First-principles data

PBEsol+DMFT predicts that NiCuSn4 [P4/mmm, #123] has a maximum dynamically screened moment of a d shell in the paramagnetic state of 0.040 μ_B, a largest instantaneous d-electron local moment of 0.951 μ_B and a quasiparticle mass enhancement factor m*/m_b of 1.075.

PBEsol+DMFT gives TiNbMoGa [P4mm, #99] a maximum dynamically screened moment of a d shell in the paramagnetic state of 0.103 μ_B, a largest instantaneous d-electron local moment of 1.738 μ_B and a quasiparticle mass enhancement factor m*/m_b of 1.111.

PBEsol+DMFT gives 1T-VSe2 [P-3m1, #164] (+0.8% biaxial strain parallel to (0001)) a maximum dynamically screened moment of a d shell in the paramagnetic state of 0.659 μ_B, a largest instantaneous d-electron local moment of 1.939 μ_B and a quasiparticle mass enhancement factor m*/m_b of 1.639.

PBEsol+DMFT predicts that TiAuAl [F-43m, #216] (keeping the HfAuAl lattice) has a maximum dynamically screened moment of a d shell in the paramagnetic state of 0.052 μ_B and a largest instantaneous d-electron local moment of 1.650 μ_B.

PBEsol+DMFT predicts that TiFeCoSi [F-43m, #216] (+1.5% biaxial strain parallel to (001)) has a maximum dynamically screened moment of a d shell in the paramagnetic state of 0.505 μ_B, a largest instantaneous d-electron local moment of 1.699 μ_B and a quasiparticle mass enhancement factor m*/m_b of 1.782.

PBEsol+DMFT predicts that NiO [R-3m, #166] (-3% uniaxial strain parallel to [1-100]) has a maximum dynamically screened moment of a d shell in the paramagnetic state of 1.876 μ_B and a largest instantaneous d-electron local moment of 1.907 μ_B.

PBEsol+DMFT gives CoPt3 [Pm-3m, #221] a maximum dynamically screened moment of a d shell in the paramagnetic state of 1.767 μ_B and a largest instantaneous d-electron local moment of 1.988 μ_B.

PBEsol+DMFT predicts that SrCo2Sn2 [I4/mmm, #139] has a maximum dynamically screened moment of a d shell in the paramagnetic state of 0.299 μ_B, a largest instantaneous d-electron local moment of 1.439 μ_B and a quasiparticle mass enhancement factor m*/m_b of 1.538.

PBEsol+DMFT gives Ba2CoSbO6 [Fm-3m, #225] (remark: not the ground state) a maximum dynamically screened moment of a d shell in the paramagnetic state of 3.736 μ_B and a largest instantaneous d-electron local moment of 3.768 μ_B.

PBEsol+DMFT gives VMoN [P4/nmm] (on the lattice of NbMoN) a maximum dynamically screened moment of a d shell in the paramagnetic state of 0.476 μ_B, a largest instantaneous d-electron local moment of 1.870 μ_B and a quasiparticle mass enhancement factor m*/m_b of 1.484.

PBEsol+DMFT gives AlB2-type NbB2 [P6/mmm] (+2.4% shear strain between [11-20] and [0001]) a maximum dynamically screened moment of a d shell in the paramagnetic state of 0.000 μ_B, a largest instantaneous d-electron local moment of 1.679 μ_B and a quasiparticle mass enhancement factor m*/m_b of 1.062.

PBEsol+DMFT predicts that Ta2Mo3Ni [R-3m, #166] has a maximum dynamically screened moment of a d shell in the paramagnetic state of 0.137 μ_B, a largest instantaneous d-electron local moment of 1.742 μ_B and a quasiparticle mass enhancement factor m*/m_b of 1.147.

PBEsol+DMFT gives RuNiMgGa [F-43m, #216] a maximum dynamically screened moment of a d shell in the paramagnetic state of 0.095 μ_B, a largest instantaneous d-electron local moment of 1.366 μ_B and a quasiparticle mass enhancement factor m*/m_b of 1.262.

PBEsol+DMFT predicts that LaCo2BGe [I4mm] has a maximum dynamically screened moment of a d shell in the paramagnetic state of 0.129 μ_B, a largest instantaneous d-electron local moment of 1.417 μ_B and a quasiparticle mass enhancement factor m*/m_b of 1.196.

PBEsol+DMFT gives ordered Ta0.5Nb0.5N [Cmc21, #36] a maximum dynamically screened moment of a d shell in the paramagnetic state of 0.000 μ_B, a largest instantaneous d-electron local moment of 1.564 μ_B and a quasiparticle mass enhancement factor m*/m_b of 1.042.

PBEsol+DMFT predicts that CaVZnF6 [P312] has a maximum dynamically screened moment of a d shell in the paramagnetic state of 2.995 μ_B and a largest instantaneous d-electron local moment of 3.020 μ_B.